Simulation summary

* a single Mo adatom on bare GaN(10-10): transition-state theory on r2SCAN+rVV10 (remark: this method missed its lab check on barriers; the adatom is metastable, as it's lower once it enters or rearranges the surface; assumes that the spin changes freely along the path) site-to-site jump frequency per path along the second-easiest direction at 25 °C 3e-14 s⁻¹, site-to-site jump frequency per path along the second-easiest direction at 100 °C 8.1e-09 s⁻¹, site-to-site jump frequency per path along the second-easiest direction at 250 °C 0.013 s⁻¹, site-to-site jump frequency per path along the second-easiest direction at 400 °C 35 s⁻¹
* isolated Ir adatom on the clean (001) surface of tetragonal β-Mo₂N-type W₂N: transition-state theory on rev-vdW-DF2 (remark: the same calculation in r2SCAN+rVV10 missed its lab check on barriers; the adatom is metastable, as it's lower once it enters or rearranges the surface; the surface is metastable, as it has a lower form) site-to-site jump frequency per path along the second-easiest direction at 25 °C 3.1e-15 s⁻¹, site-to-site jump frequency per path along the second-easiest direction at 100 °C 6.4e-10 s⁻¹, site-to-site jump frequency per path along the second-easiest direction at 250 °C 0.00074 s⁻¹, site-to-site jump frequency per path along the second-easiest direction at 400 °C 1.7 s⁻¹
* adsorbed Cl monomer on clean NiSi(010) (Miller indices referred to the Pnma cell with shortest edge b): transition-state theory on RPBE with r2SCAN+rVV10's prefactor (remark: the same calculation in r2SCAN+rVV10 missed its lab check on barriers; probably depends on the cell's size; the thin slab distorts; the surface is metastable, as it has a lower form) site-to-site jump frequency per path along the second-easiest direction at 25 °C 0.00015 s⁻¹, site-to-site jump frequency per path along the second-easiest direction at 100 °C 0.26 s⁻¹, site-to-site jump frequency per path along the second-easiest direction at 250 °C 1300 s⁻¹, site-to-site jump frequency per path along the second-easiest direction at 400 °C 150000 s⁻¹
* W monomer on Cu(110): transition-state theory on r2SCAN+rVV10 (remark: this method missed its lab check on barriers; the adatom is metastable, as it's lower once it enters or rearranges the surface; functionals disagree on its spin) site-to-site jump frequency per path along the second-easiest direction at 25 °C 2e-17 s⁻¹, site-to-site jump frequency per path along the second-easiest direction at 100 °C 1.5e-11 s⁻¹, site-to-site jump frequency per path along the second-easiest direction at 250 °C 7.2e-05 s⁻¹, site-to-site jump frequency per path along the second-easiest direction at 400 °C 0.37 s⁻¹
* isolated Cu adatom on clean β-Mo₂N(001): transition-state theory on r2SCAN+rVV10 with rev-vdW-DF2's prefactor (remark: this method missed its lab check on barriers; the slab's magnetism may be an artefact) site-to-site jump frequency per path along the second-easiest direction at 25 °C 3.8e-06 s⁻¹, site-to-site jump frequency per path along the second-easiest direction at 100 °C 0.017 s⁻¹, site-to-site jump frequency per path along the second-easiest direction at 250 °C 250 s⁻¹, site-to-site jump frequency per path along the second-easiest direction at 400 °C 52000 s⁻¹
* Cu monomer on W(211): transition-state theory on r2SCAN+rVV10 with PBEsol's prefactor (remark: this method missed its lab check on barriers; the program warned about an electronic state; the slab's magnetism may be an artefact) site-to-site jump frequency per path along the second-easiest direction at 25 °C 0.00039 s⁻¹, site-to-site jump frequency per path along the second-easiest direction at 100 °C 0.59 s⁻¹, site-to-site jump frequency per path along the second-easiest direction at 250 °C 2500 s⁻¹, site-to-site jump frequency per path along the second-easiest direction at 400 °C 250000 s⁻¹
* a single Ir adatom on Ir(110): transition-state theory on RPBE with PBEsol's prefactor (remark: the same calculation in r2SCAN+rVV10 missed its lab check on barriers) site-to-site jump frequency per path along the second-easiest direction at 25 °C 2.9e-11 s⁻¹, site-to-site jump frequency per path along the second-easiest direction at 100 °C 1e-06 s⁻¹, site-to-site jump frequency per path along the second-easiest direction at 250 °C 0.15 s⁻¹, site-to-site jump frequency per path along the second-easiest direction at 400 °C 110 s⁻¹
* Ir monomer on Ru(101̄0): transition-state theory on PBEsol (remark: the same calculation in r2SCAN+rVV10 missed its lab check on barriers) site-to-site jump frequency per path along the second-easiest direction at 25 °C 6.3e-12 s⁻¹, site-to-site jump frequency per path along the second-easiest direction at 100 °C 3.2e-07 s⁻¹, site-to-site jump frequency per path along the second-easiest direction at 250 °C 0.072 s⁻¹, site-to-site jump frequency per path along the second-easiest direction at 400 °C 68 s⁻¹